According to r²SCAN molecular dynamics, one impact of a neutral 50 eV Ar atom on Si(111)-H (one H per top Si atom) with Cl substituted for H at 5.2 nm⁻² (target at 0 K, bombarded at normal incidence, line of incidence 1.16 Å from Cl (2.0 Å above the surface) and 1.16 Å from Si (0.1 Å deep), depth zero at the highest host atom, negative on the vacuum side) (remark: one trajectory, not a mean) has a total kinetic energy of the slab atoms after 484.4 fs of 10.30 eV and a total kinetic energy of the slab atoms after 525.1 fs of 10.48 eV.

According to r²SCAN molecular dynamics, one impact of a neutral 35 eV Ar atom on rearranged amorphous Si3N4 with NH2 and NH groups (normal incidence, aimed 0.1 Å from the highest Si atom, on a line passing 0.60 Å from H 0.7 Å above the top and 0.66 Å from N at the top, slab at 0 K, depth measured below the host's highest atom, negative above it) (remark: the total energy wasn't well conserved; one trajectory, not a mean; a learned potential made the glass) has a total kinetic energy of the slab atoms after 30.4 fs of 18.90 eV, a total kinetic energy of the slab atoms after 40.7 fs of 12.16 eV, a total kinetic energy of the slab atoms after 63.2 fs of 9.46 eV, a total kinetic energy of the slab atoms after 101.8 fs of 11.05 eV, a total kinetic energy of the slab atoms after 171.1 fs of 12.80 eV and a total kinetic energy of the slab atoms after 200.7 fs of 11.36 eV.